{"formula": "monoclinic Ge2S3Se", "sg": "Pm", "xc": "PET-OMAD-S (machine-learned potential)", "remark": "doubtful: it includes the strain energy of another functional's geometry", "formation energy from the elements [eV/atom]": -0.26}
{"formula": "hexagonal SrTl2P2", "sg": "P6_3/mmc", "xc": "PBEsol", "C44 [GPa]": 25.86, "ν_VRH": 0.248, "longitudinal wave speed cL in a polycrystal [km/s]": 3.550, "vt (polycrystal) [km/s]": 2.056, "Debye temperature (elastic) [K]": 226.2}
{"formula": "trigonal Na3CrBr6", "sg": "P-31c", "xc": "PBEsol", "minimum optical phonon frequency ω_min at the Γ point (imaginary modes negative) [cm^-1]": 20.03}
{"formula": "tetragonal Ca5Pb4Al", "sg": "P4/mmm", "xc": "r2SCAN", "bulk elastic modulus [GPa]": 39}
{"formula": "Nb3C2", "sg": "Cmcm", "xc": "HSE06", "electronic density of states near the Fermi level (within about 0.2 eV) [states/eV per atom]": 0.320}
{"formula": "Mo3Pt2", "sg": "P63/mmc", "xc": "HSE06", "computed bandgap [eV]": 0.00}
{"formula": "orthorhombic nickel monosilicide", "sg": "Pmmn", "xc": "PBEsol+DMFT", "largest long-lived d-shell local moment in the paramagnetic state [μ_B]": 0.015, "maximum instantaneous local moment of a d shell [μ_B]": 0.968, "quasiparticle mass enhancement": 1.113}
{"formula": "orthorhombic Cr3Ir13", "sg": "Amm2", "xc": "HSE06", "mean atomic volume [Å3/atom]": 13.9}
{"formula": "L12 Pt3Ag", "case": "uniaxial strain ε = +2.25% along [111]", "xc": "SCAN", "electronic density of states near the Fermi level (within about 0.2 eV) [states/eV per atom]": 0.867, "⟨vF⟩ [10⁵ m/s]": 4.106}
{"formula": "rhombohedral Mg2Ir3Ga", "sg": "R-3m", "xc": "AM05", "electronic density of states near the Fermi level (within about 0.2 eV) [states/eV per atom]": 0.934}
{"formula": "monoclinic C5H8Se3", "sg": "C2/c", "case": "fixed C5H8Te3 cell", "xc": "HSE06+D3", "computed minimum vertical band gap [eV]": 2.771, "mh* (harmonic average over directions) [mₑ]": 3.524}
{"formula": "cubic NaAc2FeSe6", "sg": "Fm-3m", "xc": "r2SCAN", "formation energy from the elements [eV/atom]": -1.21}